Simulation summary

Ti₆BAs₂ (P6̄2m, No. 189), keeping the Ti₆BP₂ lattice | r²SCAN (remark: doubtful) | intrinsic resistivity at 300 K 32.1 μΩ cm
calcium iridium gallium silicide (CaIrGaSi) (R3m, No. 160) | r²SCAN | intrinsic resistivity at 300 K 22.5 μΩ cm
W₂TaMo₃ intermetallic (Cmm2, No. 35) | r²SCAN | intrinsic resistivity at 300 K 6.1 μΩ cm
Zr₃CN₂ (Cm, No. 8) | GGA-PBEsol | intrinsic resistivity at 300 K 79.7 μΩ cm
NbPt₃ intermetallic (P4/mmm, No. 123), keeping the MoPt₃ lattice | r²SCAN | intrinsic resistivity at 300 K 10.0 μΩ cm
Ta₃Mo intermetallic (P4/nmm, No. 129) | GGA-PBEsol | intrinsic resistivity at 300 K 12.9 μΩ cm
platinum indium sulfide (Pt₃In₂S₂) (R3̄m, No. 166), keeping the Rh₃In₂S₂ lattice | GGA-PBEsol | intrinsic resistivity at 300 K 55.9 μΩ cm
TiTa₅Pt₂ intermetallic (P4̄m2, No. 115) | r²SCAN | intrinsic resistivity at 300 K 116.0 μΩ cm